DFT results

ωB97X-D3(BJ) gives gaseous Nb(O)Et3⁻ (doublet, anion of: triethyloxoniobium) a largest ∠C–Nb–O of 118 °.